First-principles data

GaSc–ZrO₂ interface | DFT (r2SCAN) (remark: a learned potential made the glass; this method failed a lab check: effective work function on HfO₂) | effective gate work function φm,eff 3.62 eV
InGaAs₂ (100) [zincblende (110)] with a Ti (0001) overlayer | r²SCAN+rVV10 | closest atomic contact across the interface 2.44 Å | interface dipole barrier 0.225 eV
CsS (011) with a Hf₃Ge₂ (110) overlayer, fit 2 | r²SCAN+rVV10 | closest atomic contact across the interface 2.49 Å
ZrGe₂ (010) on InS (010) | r²SCAN+rVV10 with HSE06 band edges (remark: this method failed a lab check: a barrier's change between two metals on one substrate) | n-type SBH 0.949 eV | p-type SBH 0.939 eV
AlP (110) with a NiSb (10-10) overlayer, fit 4 | r²SCAN+rVV10 (remark: this method failed a lab check: work of separation) | ideal work of separation 0.847 J m-2
Al₀.₄₃₇₅In₀.₅₆₂₅P/GaAs interface, coherently strained to (001)-oriented In₀.₄₃₇₅Ga₀.₅₆₂₅As | HSE06 with spin–orbit coupling | conduction band offset Ec(second layer) − Ec(first layer) -0.416 eV | valence band offset Ev(first layer) − Ev(second layer) -0.700 eV | calculated band gap Eg of the first layer 1.92 eV | calculated band gap Eg of the second layer 0.806 eV
cubic CdS (111)A/GaAs (111)B heterostructure, fit 3 | r²SCAN+rVV10 with HSE06 band edges | valence band offset Ev(film) − Ev(substrate) -1.82 eV | conduction band offset Ec(film) − Ec(substrate) -1.01 eV
PtS (112) with a NbAu₂ (10-10) overlayer | r²SCAN+rVV10 (remark: this method failed a lab check: work of separation) | ideal work of separation 3.39 J m-2